Computed values

With SOGGA, we obtain for the cadmium cobalt oxide CdCoO$_{2}$ (space group P4/nmm) (remark: not the ground state) a lowest optical phonon at the zone centre (negative if imaginary) of -189.7 cm⁻¹.